Computed values

crystal; case; theory; remark; result
Ta_Hf–N_O dopant pair at the 180° (100) domain wall of polar Pca2₁ HfO2; with the tetragonal pattern reversed and the polar layers in register, charge 0, defect at (0, 0, 0) and (0.25, -0.25, 0.25) of the non-polar parent's cell, 3-fold O site, one defect per 51 Å² of wall; r²SCAN+rVV10; "not checked against measurements; the wall slides freely from some places"; defect binding energy at the domain wall, where positive values favor binding 0.094 eV
monoclinic HfO2(010) between Mo(110) electrodes with 5.6 more O per nm²; "Hf atom (bonded to 5 O at 1.99 to 2.41 Å and 1 Mo at 3.44 Å; 2.0 Å from the defect's centre; 2.6 Å into the monoclinic HfO2(010) from the electrode's outer plane) at an O vacancy (1.7 Å into the monoclinic HfO2(010) from the electrode's outer plane) in a stack"; LAK ΔSCF on r²SCAN geometries; "atoms' shifts narrowly missed their lab check; one small model of the interface; a final state screened by an electron from the metal, up to 1 eV under the poorly screened one; the shift's zero is unsure by a few tenths of an eV; the frozen core made Hf's shifts 21% too large in test molecules"; hafnium 4f core-electron binding energy relative to its average between 3 and 5.5 Å from the metal in defect-free monoclinic HfO2(010) -0.90 eV
amorphous Al2O3 on amorphous InGaZnO4; "O vacancy with added 2 Cl (charge 0; 0.4 Å into the amorphous InGaZnO4 from the interface; nearest its centre are Cl at 0.9 Å, Cl at 2.4 Å and Al at 2.5 Å) in a stack"; PBEsol on HSE06 geometries; "atoms' shifts narrowly missed their lab check; one small model of the interface; includes a wider rearrangement of the stack"; initial-state O 1s binding energy shift due to the defect, for a single atom 5.0 Å from the defect centre 0.00 eV
gaseous Rh(vtms); name: (vinyltrimethylsilane)rhodium; ωB97M-V//ωB97X-D3(BJ); not checked against measurements; adiabatic ionisation energy to the rearranged cation 6.42 eV